Calculated properties

When the potassium niobium oxide K3NbO8 [I-42m, #121] is calculated with DFT (PBEsol), the lowest optical phonon at the zone centre (negative if imaginary) is 29.05 cm⁻¹, the mean electronic relative permittivity is 2.818, the long-wavelength refractive index (mean over directions) is 1.679 and the birefringence (extraordinary less ordinary index) is 0.001.